Calculated properties

Crystal; Case; Functional; Remark; Log10 of the reaction probability per collision from the gas (300 °C, if the layer doesn't block it)
reaction N2H4* → 2 NH2* on Ru(10-15) precovered with 2.2 tmm per nm²; 1.35 nm² cell, tmm: trimethylenemethane; harmonic transition-state theory on rev-vdW-DF2; "this method missed its lab check on clean surfaces' barriers; the layer has a lower arrangement that the search missed; counts from the reactant's rearranged layer; the search may have missed a lower arrangement of the layer; any barrier to entering the layer is left out"; 0.0